rev-vdW-DF2 gives Rh(MeCp) adsorbed on Rh(211) a shortest rhodium-rhodium bond from adsorbate to surface of 2.54 Å, a minimum bond length from adsorbed-species carbon to surface rhodium of 2.18 Å, a maximum C-C bond length within the adsorbate of 1.50 Å and a d_Rh–C of the adsorbed species of 2.09 Å.